Compound	Space group	Functional	Result
Cd2CoF6	P42/mnm	hybrid DFT (HSE06)	sizes of the largest moments within atomic spheres (Co) 2.66 μB
CeZnN2	R-3m	DFT (r2SCAN)	formation energy -0.93 eV/atom
Ti2MnNiRh2Al2	P-4m2	DFT (r2SCAN)	bulk modulus 200 GPa
ScRh2IrB	P4/mmm	DFT (r2SCAN)	mean Bader basin volume (Sc) 10.0 Å³; mean Bader basin volume (Rh) 16.9 Å³; mean Bader basin volume (Ir) 19.4 Å³; mean Bader basin volume (B) 5.7 Å³
K2CaCd2S4	C2/m	r²SCAN+rVV10	energy above hull 30 meV/atom; cohesive energy 3.48 eV/atom; density 3.40 g/cm³
RhZn2	Fddd	DFT (r2SCAN)	mean Bader charge (Rh) -0.65 e; mean Bader charge (Zn) 0.33 e
VMoRh2	Cmmm	DFT (r2SCAN)	bulk modulus 271 GPa
La2Ni4PtGe3	P-4m2	DFT (r2SCAN)	interband ε2 (0.5 eV) 71; interband ε2 (0.75 eV) 32; interband ε2 (1 eV) 25; interband ε2 (1.25 eV) 25; interband ε2 (1.5 eV) 19; interband ε2 (2 eV) 17
Hf2ZrPd3	P4/mmm	DFT (r2SCAN)	states at the Fermi level 0.78 per eV per atom
Tl2CdVF6	Fm-3m	r²SCAN+U	computed least direct gap 0.65 eV; computed band gap with spin-orbit coupling 0.50 eV
RbPu3F10	Fm-3m	DFT (r2SCAN)	nearest neighbours (Pu–F) 2.32 Å; nearest neighbours (Rb–F) 2.89 Å
Tm2Cu2O5	Pna21	DFT (r2SCAN)	electron mass (along b) 5.1 m_e; electron mass (along a) 8.6 m_e
LiGd2AsS2	Immm	DFT (r2SCAN)	hole mass (along a) 0.25 m_e; hole mass (along c) 0.98 m_e; hole mass (along b) 2.3 m_e
C17H16N2	P-1	r²SCAN+rVV10	elastic constant (C44) 3.1 GPa; elastic constant (C55) 9.1 GPa; elastic constant (C66) 4.3 GPa; elastic constant (C14) 0.9 GPa; elastic constant (C15) 2.5 GPa; elastic constant (C16) 0.5 GPa
VMoNi4	C2/m	DFT (r2SCAN)	nearest neighbours (Ni–Ni) 2.50 Å; nearest neighbours (V–Ni) 2.50 Å; nearest neighbours (Mo–Ni) 2.52 Å
Sr2SbH	P4/nmm	r²SCAN + SOC	r2SCAN gap with the coupling 1.09 eV
Mg2RhGe2	C2/m	DFT (r2SCAN)	wavelength (dip in reflectance) 520 nm; reflectance (dip in reflectance) 46 %
MgHfTa	Cmme	DFT (r2SCAN)	mean Bader basin volume (Mg) 13.6 Å³; mean Bader basin volume (Hf) 27.5 Å³; mean Bader basin volume (Ta) 19.9 Å³
Eu2MgIrO6	P21/c	DFT (r2SCAN)	states at the Fermi level 0.76 per eV per atom
Ni9SnSi2	P4/mmm	DFT (r2SCAN)	electrons per atom (filled shells, Ni 3d) 8.9; band centre from the Fermi level (filled shells, Ni 3d) -2.09 eV; electrons per atom (filled shells, Sn 5s) 1.5; band centre from the Fermi level (filled shells, Sn 5s) -8.68 eV; electrons per atom (filled shells, Sn 5p) 2.9; band centre from the Fermi level (filled shells, Sn 5p) -4.80 eV
Rb2HgFeBr6	C2/m	r²SCAN+U+rVV10 shifted to the HSE06 gap	computed onset above band gap 0.79 eV; onset of direct absorption at 10 per μm 2.95 eV; direct absorption at 589 nm 0.18 per μm; efficiency of an ideal solar cell 0.5 μm thick by direct absorption 10.6 %
Sc3Rh2Ga4	C2/m	DFT (r2SCAN)	mean Bader basin volume (Sc) 11.1 Å³; mean Bader basin volume (Rh) 22.6 Å³; mean Bader basin volume (Ga) 18.6 Å³
Rb3IO5	Cmcm	DFT (r2SCAN)	mean Bader basin volume (Rb) 25.8 Å³; mean Bader basin volume (I) 10.8 Å³; mean Bader basin volume (O) 17.4 Å³
C12H6O2Br4	C2	r²SCAN+rVV10	electron mass (at 22° from the normal to the ab plane) 2.1 m_e; electron mass (along b) 3.5 m_e; electron mass (at 7° from [10−1]) 8.1 m_e
SrIrCu	Imma	DFT (r2SCAN)	mean Bader charge (Sr) 1.28 e; mean Bader charge (Ir) -1.08 e; mean Bader charge (Cu) -0.20 e
AcCoAsO6	C2	r²SCAN+U	volume 12.6 Å³/atom
Y3Cu2B2N3	I4/mmm	DFT (r2SCAN)	resistivity times mean free path along worst axis 52.6 ×10⁻¹⁶ Ω m²
Mo6SbS8	R-3	DFT (r2SCAN)	field gradient Vzz (Mo) 2.67 ×10²¹ V/m²; field gradient's asymmetry (Mo) 0.74; quadrupole coupling size (Mo) 1.42 MHz; highest NQR line (Mo) 0.392 MHz; field gradient Vzz (Sb) -0.78 ×10²¹ V/m²; field gradient's asymmetry (Sb) 0.00
RbNa2MnBr6	P1	r²SCAN+U+rVV10	quadrupole coupling size (Mn) 15.8 MHz; highest NQR line (Mn) 4.20 MHz
Y3Au2In2	Cmmm	DFT (r2SCAN)	mean Bader charge (Y) 1.57 e; mean Bader charge (Au) -1.27 e; mean Bader charge (In) -1.09 e
Fe2Ni8Sn	C2/m	DFT (r2SCAN)	states at the Fermi level 0.71 per eV per atom
Ag4Au4Te	I4/mmm	DFT (r2SCAN)	interband ε2 (0.5 eV) 35; interband ε2 (0.75 eV) 45; interband ε2 (1 eV) 43; interband ε2 (1.25 eV) 40; interband ε2 (1.5 eV) 28; interband ε2 (2 eV) 16